DFT results

1. Rh2Cu2Zn3 (R-3m), (0001) surface, 12.0 Å film: LDA mean density of states in a window of roughly ±0.2 eV centred on E$_{F}$ 0.497 states/eV per atom